{"formula": "zinc blende AlP", "sg": "F-43m, #216", "case": "antimony on the phosphorus site (Sb_P), charge state q = 0", "xc": "r2SCAN", "distance from Sb to Al (the 4 nearest Al) [Å]": 2.58, "stretching force constant between Sb and Al (the 4 nearest Al) [eV/Å²]": 7.1}